When Al at the coincidence interface of Rh(111) with Al-terminated α-Al2O3(0001) (most stable site, one solute atom per 0.75 nm², matched at 3:1 surface cells, rotated by 30°, Al2O3 strained by -2.2% and -2.2%) is calculated with DFT-r2SCAN (remark: an idealized interface, with no sites tried inside the Al2O3; the host has moments that may be an artifact), the distance between the aluminum solute and its closest rhodium neighbor is 2.62 Å and the Voronoi volume of the Al solute is 13.3 Å3.
When aluminum solute at the Σ11[1-10](113) symmetrical tilt grain boundary in face-centered cubic rhodium (energetically preferred site, 0.84 nm² of boundary area per solute atom) is calculated with DFT-r2SCAN, the distance between the aluminum solute and its closest rhodium neighbor is 2.49 Å, the q_Bader of the Al solute is 2.09 e and the Voronoi volume of the Al solute is 13.9 Å3.